Task: estimate the r2SCAN result for an O atom (bonded to 3 Ga; 3.10 Å from the defect) at interstitial H (charge -1; as H on metal; nearest metals Ga at 1.8 Å, In at 2.0 Å, Ga at 2.9 Å, In at 2.9 Å and In at 3.0 Å) in amorphous InGaZnO4 (remark: such values missed their lab check; a learned potential made the glass; usually not the lowest form at this charge).
Answer: C_Q(¹⁷O) 3.68 MHz and EFG asymmetry parameter η 0.37